{"compound": "tetragonal HfRhCuZn", "space_group": "I-4m2, no. 119", "method": "hybrid DFT (HSE06)", "bulk modulus [GPa]": 156}
{"compound": "orthorhombic Al5P4Sb", "space_group": "Imm2, no. 44", "method": "PET-OMAD-S (machine-learned potential)", "bulk modulus [GPa]": 74}
{"compound": "In7P2As2Sb3", "space_group": "I-4m2", "method": "DFT (PBEsol)", "bulk modulus [GPa]": 52}
{"compound": "Ba2HfPdO6", "space_group": "Fm-3m", "method": "DFT (PBEsol)", "bulk modulus [GPa]": 171}
{"compound": "orthorhombic TiRuCN", "space_group": "Pmm2, no. 25", "method": "MACE-MPA-0 (machine-learned potential)", "remark": "doubtful: the cell is unstable against strain in DFT", "bulk modulus [GPa]": 243}
{"compound": "Rh2CdIn", "space_group": "P4/mmm", "method": "hybrid DFT (HSE06)", "bulk modulus [GPa]": 159}
{"compound": "tetragonal PtPd2Al", "space_group": "P4/mmm, no. 123", "method": "hybrid DFT (HSE06)", "bulk modulus [GPa]": 199}
{"compound": "orthorhombic V3C", "space_group": "Cmcm, no. 63", "method": "DFT (PBEsol)", "bulk modulus [GPa]": 264}
{"compound": "rhombohedral RbNaSn2Cl6", "space_group": "R3, no. 146", "method": "PET-MAD-S 1.6 (machine-learned potential)", "bulk modulus [GPa]": 7}
{"compound": "monoclinic Na2Au2SnPbO4", "space_group": "C2, no. 5", "method": "SevenNet-l3i5 (machine-learned potential)", "remark": "doubtful: it relaxed to a cell whose proportions differ from the given one's by over 8%", "bulk modulus [GPa]": 60}
{"compound": "monoclinic YSc3Al2N6", "space_group": "P2/m, no. 10", "method": "SevenNet-0+D3(BJ) (machine-learned potential)", "bulk modulus [GPa]": 230}
{"compound": "HfZr2Au", "space_group": "P4/mmm", "method": "DFT (PBEsol)", "bulk modulus [GPa]": 125}